DFT results

Cd6S3Se2Te (space group Cm) | PET-OMat-S (machine-learned potential) | lowest optical phonon frequency at Γ (imaginary shown as negative) 31.11 cm-1
rutile hafnium oxide (space group P42/mnm, No. 136) | PW91 | lowest optical phonon frequency at Γ (imaginary shown as negative) 91.90 cm-1
GeZrO4 (space group P-4m2, No. 115) | vdW-DF-cx | lowest optical phonon frequency at Γ (imaginary shown as negative) -42.23 cm-1
HfTiTa2O8 (space group C222, No. 21) | MACE-MPA-0 (machine-learned potential) | lowest optical phonon frequency at Γ (imaginary shown as negative) 18.58 cm-1
Hf2GeSiO8 (space group Pmmm) | PET-OMAD-S (machine-learned potential) | lowest optical phonon frequency at Γ (imaginary shown as negative) 28.85 cm-1
RuCu3Al8 (space group C222, No. 21) | PET-MAD-S 1.6 (machine-learned potential) | lowest optical phonon frequency at Γ (imaginary shown as negative) 53.42 cm-1
NaAgCl2 (space group R3m, No. 160) | PET-OMat-S+D3(BJ) (machine-learned potential) | lowest optical phonon frequency at Γ (imaginary shown as negative) 10.69 cm-1
BiSbI6, sheet | SevenNet-l3i5+D3(BJ) (machine-learned potential) | lowest optical phonon frequency at Γ (imaginary shown as negative) 29.30 cm-1
HfGeO4 (space group P-4m2) | PBE (remark: doubtful) | lowest optical phonon frequency at Γ (imaginary shown as negative) 30.59 cm-1 | average high-frequency dielectric constant 5.879 | long-wavelength refractive index n∞ averaged over polarisation directions 2.425
Sn3Si2GeO12 (space group P2, No. 3) | PBE | lowest optical phonon frequency at Γ (imaginary shown as negative) 57.75 cm-1
rutile magnesium fluoride (space group P42/mnm, No. 136), under biaxial strain of +2% in the (001) plane, other dimensions fixed | PBE | lowest optical phonon frequency at Γ (imaginary shown as negative) 104.5 cm-1 | average high-frequency dielectric constant 1.963 | long-wavelength refractive index n∞ averaged over polarisation directions 1.401 | signed birefringence (nε − nω) 0.010; vs measured: unstrained MgF2 (P42/mnm): refractive index = 1.38 (approximate), size of the birefringence = 0.012 (single crystal, at 589.3 nm); unstrained MgF2 (rutile, P42/mnm): electronic permittivity = 1.9
Sc2GaAlN4 (space group P4/mmm) | PBEsol (remark: doubtful) | lowest optical phonon frequency at Γ (imaginary shown as negative) 115.3 cm-1 | average high-frequency dielectric constant 11.63 | long-wavelength refractive index n∞ averaged over polarisation directions 3.410